First-principles data

U3Pd3Sb4 (I-43d), Sn substituting for Sb, 1 in 16 by PBEsol => net spin magnetic moment per cell 23 μ_B, maximum atom-resolved spin moment 1.901 μ_B
ScSnTe (P4/nmm, tetragonal), (100) face, slab thickness = 10.1 Å by r²SCAN+SOC => computed energy gap 0.0 eV
Mg2Pt3Si (R-3m, rhombohedral) by r2SCAN => unit-cell edge length a 5.433 angstrom, unit-cell parameter c 11.28 angstrom, calculated density 11.44 g/cm3, average nearest-neighbour interatomic distance 2.569 angstrom, average distance from Mg to its 16 nearest neighbors 3.062 angstrom
Hf3ZrTiSe10 (Cm, monoclinic), two-dimensional (2D) nanosheet, 2L by TM => ionization energy 5.5 eV